* O(2×2)/Ru(0001) surface with hcp-site O at 1/4 ML coverage, O atom (bonded to O, and to 2 Ru of the surface) of intact adsorbed O3, coverage 0.99 per nm²: r²SCAN on r²SCAN+rVV10 geometries (remark: at best metastable, as a reacted form is lower) ground-state q<sub>Bader</sub>(O) -0.48 e, q<sub>Bader</sub>(O) with the core hole (hole charge included) -0.38 e, Bader electron gain ΔN of the adsorbate in response to core ionization (overestimates the transferred charge) 0.83
* dissociative electron attachment to gas-phase NbH yielding H⁻ and Nb: ωB97M-V//ωB97X-D3(BJ) (remark: not checked against measurements) thermochemical reaction threshold ΔE(0 K) 1.90 eV
* monoclinic zirconium dioxide (P2<sub>1</sub>/c, monoclinic), vacancy–H complex (V<sub>Zr</sub>–H<sub>i</sub>), charge -3: DFT (r2SCAN) (remark: such values missed their lab check, which had only other elements) initial-state Zr 3d BE shift vs. pristine bulk (one atom, 3.0 Å from defect center) -0.84 eV, initial-state Zr 3d BE shift vs. pristine bulk (one atom, 3.1 Å from defect center) -0.46 eV, initial-state Zr 3d BE shift vs. pristine bulk (one atom, 3.4 Å from defect center) -0.40 eV, zirconium 3d initial-state core-level shift (CLS) in binding energy with respect to the pristine crystal, for the one atom with the lower value among 2 inequivalent types 3.5 Å from the center of the defect -0.83 eV, initial-state Zr 3d core-level binding energy shift relative to the pristine crystal for an atom 3.5 Å from the defect center (higher value of 2 inequivalent site types at that distance) -0.61 eV, initial-state Zr 3d BE shift vs. pristine bulk (one atom, 4.0 Å from defect center) -0.63 eV
* elementary step *SiClF<sub>3</sub> → *SiClF<sub>2</sub> + *F on the Ni/Si-terminated (010) facet of NiSi in the cell setting with b < a < c: harmonic transition-state theory on RPBE//rev-vdW-DF2 (remark: the reactant is unbound in this method, so this means little) log10(k<sub>1</sub>/s⁻¹), forward step, T = 200 °C 1.3, log10(k<sub>1</sub>/s⁻¹), forward step, T = 300 °C 3.2, log10(k<sub>1</sub>/s⁻¹), forward step, T = 400 °C 4.5
* Si(001)-(2×1) with SB steps having rebonded edges and H passivation away from the reaction site, reaction Ga(CH3)3(g) → Ga(CH3)2* + CH3* (dissociative adsorption) at two neighbouring rebonded atoms at a step's foot (bare Si and bare Si), 4.73 nm² cell: RPBE//r²SCAN+rVV10 (remark: not checked against measurements) ΔE<sub>rxn</sub> from the separated reactants to the product -2.28 eV
* Si-H oxidation of SiH<sub>2</sub>F-H by HO<sub>2</sub>⁻(aq), 3 further explicit waters, etchant at 1 mol/L, multistep oxidation: ωB97M-V/C-PCM//B3LYP-D4 (remark: this method missed its lab check; probably too high, as this functional overestimates saddles with a long O-O bond) Gibbs energy of activation at 25 °C taken as the largest increase from the reactants or any preceding minimum 76.4 kJ mol⁻¹, base-10 logarithm of the per-bond Eyring rate in s⁻¹ at 25 °C and an etchant concentration of 1 mol L⁻¹ -0.6
* Σ3 (112) symmetric tilt grain boundary about the [1-10] axis in CsCl-type RuAl, with P substituting for Al, 1.15 solute atoms per nm²: RPBE (remark: not checked against measurements; the solute's site lies off the boundary plane) segregation energy from the same sort of site in bulk RuAl (negative if bound) at the most stable site 0.01 eV
* a-InGaZnO<sub>4</sub> (cooling rate 270 K/ps), O atom (bonded to 2 In and 1 Ga at 1.84 to 2.20 Å), defect-free, quenched sample 2: LAK on r²SCAN geometries (remark: such values missed their lab check; a learned potential made the glass) ¹⁷O quadrupole coupling C_Q (eQV_zz/h) 4.89 MHz